crystal; space group; case; theory; remark; result
Ag2K2GeSe4(010) surface; Fddd, No. 70; 10.2 Å film; DFT-HSE06; -; ionization energy 5.73 eV
InAuMg; -; (110) film, about 9 Å thick, with Ag for the outermost Au; DFT-HSE06; -; work function 4.01 eV
ordered In0.2Ga0.8As; I-4m2, No. 119; -; DFT-r2SCAN; -; "lattice constant a 4.066 Å; lattice constant c 28.84 Å"
Rb2TeBr6(101) surface; I4/m, No. 87; 6.2 Å film; DFT-PBEsol; -; electron affinity 3.92 eV
NbTiBa2O6; P4/mmm, No. 123; neutral native Ti interstitial, 30-atom cell, from the pure elements; optB88-vdW; doubtful: it includes the strain energy of another functional's geometry; formation energy 5.46 eV
Ga5PSb4; I-4; Ge substituting for Ga (next to 4 Sb), 1 in 20; DFT-PBEsol; doubtful; substitution energy 0.76 eV
Ga6Ti10N; P-31m, No. 162; -; DFT-r2SCAN; -; formation energy -0.71 eV per atom
HfCoIn5; P4/mmm; Al substituting for In (12-fold site), 1 in 20; DFT-r2SCAN; -; substitution energy -0.13 eV